TiNiGe (space group F4̄3m) (in the TiNiSb lattice) was studied in LDA, where its magnetization M equals 0.00 μ_B/atom.